| formula | symmetry | case | functional | remark | result |
|---|---|---|---|---|---|
| S2 Se2 Sn1 W1 | Cm | - | DFT-HSE06 | doubtful: it includes the strain energy of another functional's geometry | enthalpy of formation -0.22 eV atom⁻¹ |
| Pt1 S5 Se1 Sn2 | Cm | freestanding sheet, 1-layer slab | rVV10 | doubtful | electron affinity χ 4.96 eV |
| Pb1 Se2 Sn1 | P$\bar{1}$ | neutral Pb vacancy (site 1 of 2), pure-element reservoirs, 24-atom supercell | PET-OMAD-S (machine-learned potential) | - | defect formation energy 1.11 eV |
| At4 Ta1 | C2/m | S substitutional on At (site 3 of 3), 1 in every 24 substituted | rVV10 | - | ΔE$_{sub}$ -0.19 eV |
| (10$\bar{1}$0)-oriented Ca1 Cu6 Y2 surface | P6/mmm | thickness t = 6.3 Å | DFT-HSE06 | doubtful: it includes the strain energy of another functional's geometry | surface formation energy 1.22 J/m2 |
| Cu1 Pd2 Sn1 | P4/mmm | In substitutional on Sn, 1 in every 8 substituted | r²SCAN+SOC | - | DOS within ~0.4 eV of E$_{F}$ 0.425 states/eV per atom |
| U2RhC2 | I4/mmm | (001) surface, 12.3 Å film | DFT-PBEsol | - | average nearest-neighbor distance 2.216 Å; height difference between the highest and lowest nuclei in the film 10.45 Å; shortest interatomic contact 2.116 Å |
| B2 TiRu | Pm-3m | Y substituting for Ti, 1 in 16 | MACE-MPA-0 (machine-learned potential) | - | ΔE$_{sub}$ 1.96 eV |
| Al2 Ca1 Pt1 Zn1 | I4mm | - | SevenNet-l3i5 (machine-learned potential) | without LO-TO splitting | highest optical phonon frequency at Γ 296 cm-1 |
| K2CuIrH6 | P-3m1 | - | r²SCAN+D3(BJ) | - | electron effective mass m* 0.73 m₀ |
| ordered PbS$_{0.2}$Se$_{0.6}$Te$_{0.2}$ | Cm | - | HISS | - | calculated electronic band gap 1.00 eV |
| ilmenite-type ZnTiO3 | R-3 | Cd substituting for Zn, 1 in 8 | PET-OMat-S (machine-learned potential) | - | ΔE$_{sub}$ 0.82 eV |
| (10$\bar{1}$0)-oriented Hf1 Ni3 Zn2 surface | P$\bar{3}$m1 | thickness t = 7.2 Å | DFT-PBEsol | - | vacuum work function 4.05 eV |
| WO3 | P4/nmm | Lu substituting for W, 1 in 8 | DFT-r2SCAN | - | net spin magnetization integrated over the cell 3 μ_B; maximum site-projected spin moment 1.171 μ_B |
| In3AlN2As2 | Pm | neutral As-on-In antisite (site 2 of 6), 32-atom cell | DFT-HSE06 | - | DOS within ~0.4 eV of E$_{F}$ 0.038 states/eV per atom |
| In1 S4 Sb1 | P2/m | freestanding sheet, 1-layer slab | DFT (LDA) | - | electron affinity χ 6.11 eV |
| NaP | - | (001) film, about 10 Å thick, with K for the outermost Na | HSEsol | - | calculated min. direct gap 1.168 eV |
| Al6 Sr5 | P$\bar{6}$m2 | neutral Sr vacancy (5-fold site), supercell of 33 atoms, under aluminum-rich conditions | DFT-PBEsol | - | defect formation energy 1.77 eV |
| Cd2SiGeP4 | I-4 | - | DFT-PBEsol | - | longitudinal sound speed in the polycrystalline material 5.490 km s⁻¹; transverse elastic wave velocity in the polycrystal 2.993 km s⁻¹; Debye temperature from elastic constants 357.2 K |
| Ag9 In2 Sr3 | C2/m | Mg substitutional on In, 1 in every 4 substituted | DFT-r2SCAN | - | ΔE$_{sub}$ 0.14 eV |
| (11$\bar{2}$0)-oriented Co1 Cu5 Sn6 surface | R$\bar{3}$ | thickness t = 3.5 Å | DFT-HSE06 | doubtful | vacuum work function 4.32 eV |
| Al1 Ge2 O6 Ta1 | - | Cu substitutional on Ge in a sheet, 1 in every 6 substituted | DFT-r2SCAN | - | ΔE$_{sub}$ 2.30 eV |
| (1 0 0)-oriented As2 La1 Ni1 surface | P4/nmm | thickness t = 4.0 Å | DFT-HSE06 | - | DOS within ~0.2 eV of E$_{F}$ 0.287 states/eV per atom |
| (0 1 0)-oriented Ag1 Ca6 Pd5 surface | Cmmm | thickness t = 7.4 Å | DFT-HSE06 | doubtful | DOS within ~0.2 eV of E$_{F}$ 0.302 states/eV per atom |
| La2 Pd5 Pt1 Si1 | Cm | - | DFT-r2SCAN | - | cell volume per atom 18.7 Å³ per atom |
| ZrSn2SSe5 | Cm | - | HSE06+D3(BJ) | - | enthalpy of formation -0.80 eV atom⁻¹ |
| Ba2YSnO6 | Fm-3m | C substituting for O, 4.17% C | DFT-PBEsol | - | mean distance between the dopant and its 2 nearest neighbours 1.273 Å; volumetric strain based on volume per atom 2.446 % |
| D019 Ni$_{3}$In | - | Pb substitutional on In, 1 in every 6 substituted | DFT-HSE06 | - | DOS within ~0.4 eV of E$_{F}$ 0.330 states/eV per atom; spin polarisation in the vicinity of the Fermi level -26.30 %; maximum site-projected spin moment 0.737 μ_B |
| Ca2ScAg3 | P4/mmm | neutral Ca vacancy, 24-atom cell | DFT-HSE06 | - | DOS within ~0.4 eV of E$_{F}$ 0.570 states/eV per atom |
| Al1 Li1 P2 S6 | - | Pb substitutional on P in a sheet, 1 in every 8 substituted | DFT-r2SCAN | doubtful: it includes the strain energy of another functional's geometry | ΔE$_{sub}$ 3.25 eV |
| Hf2PdSb3 | P-4m2 | Pt substituting for Pd, 1 in 4 | PET-OMat-S (machine-learned potential) | - | ΔE$_{sub}$ -0.28 eV |
| Hf1 Pt4 S4 Se6 | Cm | - | r²SCAN-L | - | calculated widest band gap in the vicinity of the Fermi level 0.545 eV; calculated HOMO-LUMO gap 0.545 eV |